Computed values

formula	symmetry	system	method	remark	result
gaseous GaCl2(NHtBu)	-	name: (tert-butylamido)dichlorogallium	ωB97M-V//ωB97X-D3(BJ)	the ion is at best metastable	ΔE_relax (cation, neutral geometry → cation geometry) -0.47 eV
ordered Hf₀.₅Zr₀.₅O₂	Pc	interstitial H atom, spin state with total moment 1 μB for defect charge 0 and 0 μB for defect charge -1	DD-r²SCAN	one charge is never the lowest (negative U); a lower electronic state was found; such barriers missed their lab check, and real ones can be far lower	Marcus activation energy for electron capture by the defect in charge state 0 0.02 eV
otherwise clean Si0.5Ge0.5(001)-2×1, strained to the lattice of Si (−2.0%)	-	reaction BH2* → BH* + H* (decomposition of an adsorbed fragment; the group's H moves to a surface Si atom that is three or more bonds from its site, and its B atom bonds to a surface Si atom that is two bonds from its site) at the two atoms of one dimer (Si-BH2 and Si-H), 2.36 nm² cell	HSE06-D3(BJ)//r²SCAN+rVV10	not checked against measurements; a state with two lone dangling bonds may have a lower, spin-polarized form; one random arrangement of the alloy; the surface rearranged as it relaxed	energy of the products relative to the reactants -0.17 eV
gaseous GaMe2F	-	name: fluorodimethylgallium	ωB97X-D3(BJ)	-	energy of zero-point vibrations 2.011 eV
gas-phase dissociation AlH2(OtBu) → AlH2 + OtBu	-	-	B2GP-PLYP-D3(BJ)//ωB97X-D3(BJ)	not checked against measurements	dissociation energy at 0 K 5.06 eV
monoclinic HfO₂	-	N–N defect pair (N_O–N_O), charge -1, spin 1/2, on the O site with 4 Hf at a mean 2.20 Å and the O site with 4 Hf at a mean 2.20 Å, about Ci symmetry, nucleus: Hf with 6 O at 2.06 to 2.27 Å and 1 N at 2.23 Å, 2.23 Å from the atom with the most spin, mean of 2 alike	HSE06 hybrid DFT	this charge is never the stable one; the isotropic part lacks core polarization	¹⁷⁷Hf HFC principal value A_ii (lowest in magnitude) 16.2 MHz; ¹⁷⁷Hf A-tensor eigenvalue of intermediate magnitude 16.3 MHz; ¹⁷⁷Hf principal hyperfine coupling constant (largest in magnitude) 26.4 MHz
clean Cu(111)	-	reaction PhPO3H2 → C6H6O3P* + H* (by C-H scission; PhPO3H2 = phenylphosphonic acid), surface cell area 0.88 nm², p = 10 Pa	transition-state theory on optB88-vdW//r²SCAN+rVV10	r2SCAN+rVV10 missed its lab check on sticking probabilities; assumes that the H is carried off; with estimated vibrations	lg(r_net / s⁻¹) per site, competing pathways excluded, T = 150 °C -8.8; lg(r_net / s⁻¹) per site, competing pathways excluded, T = 250 °C -7.0; lg(r_net / s⁻¹) per site, competing pathways excluded, T = 350 °C -6.0; lg(r_net / s⁻¹) per site, competing pathways excluded, T = 450 °C -5.3
gas-phase dissociative ionization e⁻ + CMe → C + CH3⁺ + 2 e⁻	-	-	r²SCAN-D4//ωB97X-D3(BJ)	not checked against measurements	0 K thermochemical limit for the reaction 13.79 eV
beta-ZrSi	-	r2SCAN-optimized geometry with lattice parameters c < a < b	LAK + Boltzmann transport with a constant mean free path	the same calculation in r2SCAN missed its lab check	apparent carrier conc. n_Hall at 295 K (from magnitude of avg. R_H) 0.615 ×10²² cm⁻³; Hall mobility μ_H at 295 K per nanometer of mean free path 4.34 cm2/V·s
diamond (C)	-	interstitial Zn atom, most stable configuration on the diffusion path	r2SCAN meta-GGA	this method missed its lab check	relaxation volume in charge state +2 with the Fermi level at the valence band maximum 16.3 Å³; ΔV_rel (q = +2, E_F = E_C) 17.9 Å³
alpha-Bi₂Te₃	-	interstitial F atom	r²SCAN+rVV10	-	QTAIM charge of the F atom with the defect in the +1 charge state -0.78 e; QTAIM charge of the F atom with the defect in the -1 charge state -0.83 e
wet-etch step in which aqueous OH⁻ breaks the Si-Sn bond of the SiGeSn cluster model SiH₃-SnH₃	-	associative pathway, 3 additional explicit waters, etchant concentration 1 mol/L	ωB97M-V/SMD//B3LYP-D4	this method missed its lab check	Gibbs free energy barrier at 25 °C (largest rise from the reactants or any preceding minimum) 52.7 kJ/mol; decadic logarithm of the Eyring–Polanyi rate per bond in s⁻¹ at 25 °C with etchant at 1 mol dm⁻³ 3.6; log k_2 (Eyring, per bond, k_2 in M⁻¹ s⁻¹, 25 °C, infinite dilution) 3.6
Al adatom on Al-terminated D023 Al3Zr(001)	-	ideal surface with the energetically preferred termination	RPBE	the same calculation in r2SCAN missed its lab check on pure metals' adatoms; this ideal face wouldn't be stable in equilibrium	hopping barrier 0.48 eV; migration barrier counted from the lowest metastable state on its path 0.18 eV
missing oxygen atom in amorphous In-Ga-Zn oxide with In, Ga and Zn in the atomic ratio 2:1:1	-	171-atom supercell, sample 5, E_F at the CBM, referenced to ½O₂	HSE06 (relaxed in HSE06)	a learned potential made the glass; not checked against measurements; corrected for the glass's own relaxation	E_f at the most stable site (q = +2) 2.15 eV
β-Si3N4(0001) with 6.0 F and 6.0 NH per nm², after adsorbing 1.3 HF per nm²	-	1.50 nm² cell	r²SCAN+rVV10	a rebuilt layer, which a real surface needn't reach; from a provisional projection	mean N–Si back-bond ICOHP on the unmodified surface (bonds that stay intact, surface N later lifted and bonded to 1 added H) -8.78 eV; mean ICOHP after surface treatment for the intact nitrogen–silicon back bonds of a lifted surface N attached to 1 added H -9.43 eV
clean Ir(111)	-	O atom (bonded to H and C, and to Ir of the surface; donating an H bond to O) of intact adsorbed acetylacetone (enol), coverage 0.98 × 10¹⁴ cm⁻²	PBEsol ΔSCF on r²SCAN+rVV10 geometries	not checked against measurements	core-level O 1s binding-energy shift (relative to O bonded to H and C in gaseous Hacac, after adding the adsorbate-free surface's work function) -0.93 eV
H-transfer step from adsorbed CH₃CHC(O)CHCHCHCH to the Ni(111) surface, CH₃CHC(O)CHCHCHCH* → CH₂CHC(O)CHCHCHCH* + H*	-	-	harmonic transition-state theory on RPBE//rev-vdW-DF2	close to its periodic image, so may depend on the cell's size	log10(k_1/s⁻¹), forward step, T = 200 °C 6.1; log10(k_1/s⁻¹), forward step, T = 300 °C 7.2; log10(k_1/s⁻¹), forward step, T = 400 °C 8.1; log10 of the backward rate constant in site⁻¹ s⁻¹ at 300 °C and unit coverages 6.7
Si(001)-(2×1):H surface with SB steps of the nonrebonded type, bare only at the reaction site	-	reaction Si2H5* + H* → SiH2* + SiH4(g) (elimination from an adsorbed fragment; the group's SiH3 leaves with the other site's H) at two neighbouring atoms of a step's edge (Si-Si2H5 and Si-H), slab model with a 4.73 nm² lateral cell	r²SCAN+rVV10	not checked against measurements	activation energy E_a 2.69 eV; energy barrier of the reverse surface reaction, from adsorbed products 0.24 eV
the asymmetric 61.9° grain boundary (1 -5 5)/(-7 -1 1) (Σ17) in L12 Ni3Si	-	-	r2SCAN meta-GGA	its electronic or magnetic state is unsure	area-normalized excess volume 0.14 angstrom; shortest Si-Si contact 3.14 angstrom; closest Si-Ni approach 2.24 angstrom; shortest Ni-Ni contact 2.32 angstrom
the aqueous cleavage of the Si-O bond of SiF3-OSiH3 (a cluster model of SiO2) by NH3	-	3 further explicit waters, etchant at 1 mol/L, associative path	r²SCAN-D4/SMD//B3LYP-D4	this method missed its lab check; no saddle was found, so a constrained structure stands in for it	G_rel of the 1st TS (forming Si–O bond, 25 °C, zero at separated reactants) 30.5 kJ/mol
4H-SiC	P63mc	Hf on C's site, 4H polytype, hexagonal (h) C site, charge +2, Hf relaxed off the site, like an interstitial beside a vacancy	HSE06 hybrid DFT	from a small supercell, whose images affect the defect strongly	Hf···C contact distance for the 3rd to 4th closest of the C atoms adjacent to Hf or to its site before relaxation 2.44 angstrom; longitudinal spring constant between hafnium and its 3rd through 4th nearest carbon atoms among the neighbors of its relaxed and initial positions 3.2 eV/Å²; d(Hf–Si) for the 4th–5th nearest Si atoms among those neighbouring Hf or its original site 2.48 angstrom; Hf–Si stretching force constant for the 4th to 5th nearest Si among the neighbors of Hf and of its initial site 10.5 eV/Å²; Hf–Si distance (6th nearest Si among the neighbors of Hf and of its original site) 3.13 angstrom; Hf–Si bond-stretching force constant (6th closest Si atom among the neighbours of Hf and of its original site) -0.1 eV/Å²
polar orthorhombic (Pca21) ZrO2 with Gd on 6.25% of the cation sites and compensating vacancies on 1.56% of the O sites	-	(111) film at +2% biaxial strain, one quasi-random Zr30Gd2O63 cell	r2SCAN meta-GGA	not checked against measurements	lattice parameter a 5.334 angstrom; unit-cell parameter b 5.140 angstrom; unit-cell edge c 5.174 angstrom
AlN	-	N self-interstitial, charge -2, spin 1/2, about Cs symmetry, nucleus: Al with 4 N at 1.75 to 1.92 Å, 1.75 Å from the atom with the most spin	PBEsol on HSE06 geometries	this charge is never the stable one	quadrupole coupling constant C_Q(²⁷Al) -9.96 MHz; net spin within the atom's Voronoi cell 0.004 electrons
CF₃COOH/Rh(111), clean surface	-	molecularly adsorbed at 1.01 per nm²	rev-vdW-DF2	-	shortest bond length between an C atom of the adsorbate and an Rh atom of the surface 2.09 angstrom
transition state of the gas-phase oxidative addition MoCp(CO)(NO) + NH3 → MoH(NH2)Cp(CO)(NO)	-	on the singlet potential energy surface	ωB97X-D3(BJ)	-	imag. freq. (abs. value) 1082 cm⁻¹; r(C–H) for the extra bond linking the two reactants 1.83 angstrom; C-H Mayer bond order (extra bond between the reactants) 0.17; Hirshfeld partial charge summed over the first reactant's atoms 0.12 e
a-Ga-Zn-O (cation ratio Ga:Zn = 2:1)	-	Zn atom (neighbours O at 1.92, 1.95, 2.07 and 2.09 Å; nearest metal Ga at 2.83 Å), quenched, defect-free, sample ID 1	HSE06 ΔSCF on r²SCAN geometries	not checked against measurements; a learned potential made the glass	core-electron binding energy shift ΔCEBE of Zn 2p from the Zn mean in the defect-free film 0.12 eV
CF₂ on a (2×1)-O overlayer at threefold hollows on W(110), θ_O = 1/2 ML	-	coverage 0.88 per nm², reacted: split into CF (on W) and F (on W), 1 C-F bond opened	r²SCAN+rVV10	not checked against measurements; other products may be lower	E_ads for reactive adsorption from the gas phase (negative if exothermic) -4.15 eV
amorphous InGaZnO₄ with a low mass density of 5.24 g cm⁻³	-	O atom (bonded to 1 In, 1 Ga and 1 Zn at 1.83 to 2.02 Å), quenched, defect-free, sample ID 2	r²SCAN with semicore states	such values missed their lab check; a learned potential made the glass	electric quadrupole coupling constant C_Q of the O-17 nucleus 4.86 MHz
loss of one F atom from adsorbed Al(C₂H₅)F to the Al/Ir-terminated IrAl(110) surface, leaving Al(C₂H₅)* and F*	-	-	RPBE//rev-vdW-DF2	-	forward activation barrier from the adsorbed reactant 0.78 eV
(110) surface of molybdenum with a 2×1 superstructure of oxygen in threefold hollows at half-monolayer coverage	-	surface Mo atom (bonded to O and 10 Mo, and to Cl of the adsorbate; 1.1 Å below the adsorbate-free surface's top heavy atom; one of 2 alike) beside reacted SiCl4 (split into Cl3Si (on O) and Cl (on Mo)), coverage 0.89 × 10¹⁴ cm⁻²	r²SCAN ΔSCF on r²SCAN+rVV10 geometries	its lab check passed, but had no case like this; other products may be lower	Mo 3d5/2 XPS peak position on a Fermi-referenced binding-energy scale calibrated with one measured line 228.11 eV; Mo 3d5/2 chemical shift referenced to the substrate's own Mo 3d5/2 line 0.21 eV; ΔBE_initial(Mo 3d5/2) vs. substrate peak 0.36 eV; Mo 3d5/2 core-level shift from the substrate line (final-state part only) -0.15 eV
NiTe	R3̄m	cell and coordinates from the r²SCAN meta-GGA	DFT (PBEsol)	without dispersion, so weakly bound layers or chains may lie too far apart	ρλ along the a axis at constant λ 10.4 ×10⁻¹⁶ Ω m²; c-axis ρ₀λ figure of merit in the constant-mean-free-path approximation 14.7 ×10⁻¹⁶ Ω m²; resistivity × mean free path (constant MFP, based on direction-averaged conductivity) 11.5 ×10⁻¹⁶ Ω m²
homogeneous gas reaction in which NbCl₅ and AlI₃ swap ligands to yield NbCl₄I and AlClI₂	-	-	PW6B95-D3(BJ)//ωB97X-D3(BJ)	not checked against measurements	molar reaction enthalpy Δ_rH at T = 298 K -5.0 kJ/mol